Relaxed structures from a DFT study of the step SiMe3(NMe2) → SiMe3* + NMe2* on W(110), with half a layer of O in threefold hollows (2×1)

They can include metastable forms, forms that only their symmetry keeps from distorting, and reference structures, such as a clean host or a free molecule. Many lattices were held, and may come from another functional. Learned potentials proposed many of the starting structures, and made any amorphous part.

A slab (5 C, 15 H, 1 N, 8 O, 1 Si and 64 W atoms), relaxed in r2SCAN+rVV10 with the first 32 atoms held:
94
Lattice="10.9511 0 0 -3.6504 10.3248 0 0 0 22" pbc="T T F"
W 0.913 1.291 4.75
W 3.65 1.291 4.75
W 6.388 1.291 4.75
W 9.126 1.291 4.75
W 0 3.872 4.75
W 2.738 3.872 4.75
W 5.476 3.872 4.75
W 8.213 3.872 4.75
W -0.913 6.453 4.75
W 1.825 6.453 4.75
W 4.563 6.453 4.75
W 7.301 6.453 4.75
W -1.825 9.034 4.75
W 0.913 9.034 4.75
W 3.65 9.034 4.75
W 6.388 9.034 4.75
W 0 0 6.985
W 2.738 0 6.985
W 5.476 0 6.985
W 8.213 0 6.985
W -0.913 2.581 6.985
W 1.825 2.581 6.985
W 4.563 2.581 6.985
W 7.301 2.581 6.985
W -1.825 5.162 6.985
W 0.913 5.162 6.985
W 3.65 5.162 6.985
W 6.388 5.162 6.985
W -2.738 7.744 6.985
W 0 7.744 6.985
W 2.738 7.744 6.985
W 5.476 7.744 6.985
W 0.895 1.289 9.226
W 3.628 1.308 9.21
W 9.104 1.307 9.194
W 0.003 3.868 9.241
W 2.736 3.868 9.23
W 8.201 3.89 9.195
W -0.916 6.462 9.234
W 1.806 6.462 9.192
W 4.555 6.465 9.228
W 7.287 6.469 9.192
W -1.831 9.037 9.23
W 0.903 9.05 9.204
W 3.643 9.046 9.235
W 6.366 9.044 9.185
W 6.372 1.317 9.257
W 5.475 3.882 9.25
W 5.343 0.107 11.371
W 10.838 0.096 11.36
W 7.305 2.567 11.437
W 9.948 2.673 11.393
W 0.919 5.131 11.431
W 6.411 5.12 11.433
W 9.022 5.239 11.384
W 3.543 5.292 11.361
W 0.029 7.697 11.447
W 5.502 7.728 11.426
W 2.643 7.814 11.387
W 8.11 7.82 11.38
W -0.903 10.267 11.425
W 4.582 10.309 11.429
W 1.863 2.553 11.521
W 4.478 2.593 11.535
O 1.301 0.815 12.596
O 0.41 3.504 12.622
O -0.492 6.062 12.589
O 5.037 6.095 12.573
O -1.404 8.624 12.586
O 4.079 8.644 12.587
O 5.967 3.525 12.652
O 6.953 0.871 12.859
N 3.213 2.763 13.283
H 2.823 4.874 13.436
H 3.431 0.717 13.853
C 3.145 4.007 14.052
C 3.269 1.697 14.302
Si 7.245 0.749 14.549
H 9.724 1.018 14.484
H 4.115 4.255 14.499
H 5.634 9.623 14.467
H 2.376 3.938 14.831
C 9.016 0.277 14.871
H 2.329 1.664 14.865
H 7.699 3.143 14.904
H 2.787 8.779 14.885
H 1.417 9.893 14.879
H 4.094 1.892 14.995
H 5.983 2.841 15.126
C 2.451 9.767 15.21
C 6.974 2.425 15.304
H 9.151 0.236 15.959
H 2.456 9.788 16.305
H 7.135 2.354 16.386

A slab (5 C, 15 H, 1 N, 8 O, 1 Si and 64 W atoms), relaxed in rev-vdW-DF2 with the first 32 atoms held:
94
Lattice="10.9511 0 0 -3.6504 10.3248 0 0 0 22" pbc="T T F"
W 0.913 1.291 4.75
W 3.65 1.291 4.75
W 6.388 1.291 4.75
W 9.126 1.291 4.75
W 0 3.872 4.75
W 2.738 3.872 4.75
W 5.476 3.872 4.75
W 8.213 3.872 4.75
W -0.913 6.453 4.75
W 1.825 6.453 4.75
W 4.563 6.453 4.75
W 7.301 6.453 4.75
W -1.825 9.034 4.75
W 0.913 9.034 4.75
W 3.65 9.034 4.75
W 6.388 9.034 4.75
W 0 0 6.985
W 2.738 0 6.985
W 5.476 0 6.985
W 8.213 0 6.985
W -0.913 2.581 6.985
W 1.825 2.581 6.985
W 4.563 2.581 6.985
W 7.301 2.581 6.985
W -1.825 5.162 6.985
W 0.913 5.162 6.985
W 3.65 5.162 6.985
W 6.388 5.162 6.985
W -2.738 7.744 6.985
W 0 7.744 6.985
W 2.738 7.744 6.985
W 5.476 7.744 6.985
W 0.895 1.29 9.238
W 3.627 1.31 9.222
W 9.103 1.307 9.203
W 2.735 3.867 9.24
W 8.2 3.89 9.205
W -0.918 6.461 9.245
W 1.805 6.462 9.201
W 4.554 6.464 9.238
W 7.286 6.47 9.201
W -1.831 9.037 9.241
W 3.641 9.046 9.245
W 6.364 9.045 9.194
W 0.901 9.05 9.215
W 6.37 1.316 9.265
W 0.003 3.867 9.253
W 5.474 3.88 9.26
W 5.345 0.111 11.401
W 10.833 0.099 11.384
W 9.944 2.678 11.414
W 0.912 5.135 11.449
W 9.02 5.248 11.408
W 3.542 5.294 11.382
W 5.491 7.733 11.445
W 2.636 7.82 11.408
W 8.105 7.826 11.403
W -0.912 10.275 11.444
W 4.573 10.314 11.448
W 1.855 2.559 11.545
W 7.299 2.568 11.455
W 6.403 5.127 11.451
W 0.018 7.704 11.465
W 4.478 2.604 11.558
O 1.294 0.822 12.633
O -0.489 6.066 12.627
O 5.034 6.098 12.611
O -1.406 8.631 12.624
O 4.078 8.648 12.625
O 0.406 3.507 12.661
O 5.973 3.528 12.687
O 6.954 0.878 12.89
N 3.209 2.768 13.314
H 2.811 4.887 13.47
H 3.449 0.71 13.875
C 3.13 4.013 14.09
C 3.268 1.694 14.331
H 9.755 1.024 14.518
H 5.66 9.614 14.51
Si 7.262 0.752 14.601
H 4.102 4.263 14.553
C 9.046 0.278 14.916
H 2.316 1.646 14.89
H 7.719 3.163 14.947
H 2.346 3.936 14.868
H 2.799 8.766 14.928
H 1.418 9.89 14.924
H 4.091 1.898 15.038
H 5.988 2.856 15.168
C 2.459 9.76 15.259
C 6.988 2.442 15.351
H 9.185 0.242 16.013
H 7.148 2.373 16.442
H 2.464 9.778 16.363

A slab (5 C, 15 H, 1 N, 8 O, 1 Si and 64 W atoms), relaxed in PBEsol with the first 32 atoms held:
94
Lattice="10.9511 0 0 -3.6504 10.3248 0 0 0 22" pbc="T T F"
W 0.913 1.291 4.75
W 3.65 1.291 4.75
W 6.388 1.291 4.75
W 9.126 1.291 4.75
W 0 3.872 4.75
W 2.738 3.872 4.75
W 5.476 3.872 4.75
W 8.213 3.872 4.75
W -0.913 6.453 4.75
W 1.825 6.453 4.75
W 4.563 6.453 4.75
W 7.301 6.453 4.75
W -1.825 9.034 4.75
W 0.913 9.034 4.75
W 3.65 9.034 4.75
W 6.388 9.034 4.75
W 0 0 6.985
W 2.738 0 6.985
W 5.476 0 6.985
W 8.213 0 6.985
W -0.913 2.581 6.985
W 1.825 2.581 6.985
W 4.563 2.581 6.985
W 7.301 2.581 6.985
W -1.825 5.162 6.985
W 0.913 5.162 6.985
W 3.65 5.162 6.985
W 6.388 5.162 6.985
W -2.738 7.744 6.985
W 0 7.744 6.985
W 2.738 7.744 6.985
W 5.476 7.744 6.985
W 0.894 1.29 9.21
W 3.626 1.308 9.195
W 6.371 1.315 9.238
W 9.103 1.308 9.181
W 0.001 3.869 9.224
W 2.735 3.868 9.215
W 5.472 3.881 9.23
W 8.2 3.889 9.181
W -0.918 6.462 9.217
W 1.806 6.462 9.178
W 4.554 6.466 9.21
W 7.286 6.47 9.178
W -1.832 9.038 9.214
W 3.641 9.047 9.219
W 6.365 9.047 9.171
W 0.902 9.051 9.19
W 10.838 0.102 11.336
W 3.547 5.299 11.339
W 5.349 0.112 11.352
W 7.294 2.567 11.404
W 9.949 2.683 11.364
W 0.909 5.135 11.398
W 6.401 5.127 11.398
W 9.025 5.251 11.356
W 0.016 7.702 11.413
W 5.489 7.733 11.393
W 2.643 7.823 11.358
W 8.111 7.829 11.351
W -0.911 10.271 11.396
W 4.574 10.312 11.401
W 1.851 2.556 11.489
W 4.482 2.604 11.493
O 5.044 6.098 12.547
O 1.307 0.822 12.569
O 0.415 3.506 12.594
O 5.972 3.525 12.617
O -0.485 6.064 12.562
O -1.399 8.626 12.559
O 4.086 8.646 12.562
O 6.951 0.874 12.822
N 3.214 2.775 13.225
H 2.784 4.888 13.361
H 3.455 0.725 13.783
C 3.145 4.019 13.983
C 3.291 1.716 14.241
H 9.739 1.005 14.431
H 4.126 4.288 14.416
H 5.633 9.599 14.433
Si 7.256 0.747 14.532
C 9.03 0.266 14.841
H 2.354 1.676 14.828
H 2.382 3.949 14.784
H 2.748 8.779 14.811
H 4.137 1.916 14.927
H 7.715 3.153 14.869
H 1.399 9.942 14.896
H 5.984 2.844 15.1
C 2.447 9.771 15.188
C 6.987 2.431 15.279
H 9.178 0.232 15.937
H 2.494 9.753 16.291
H 7.153 2.362 16.37
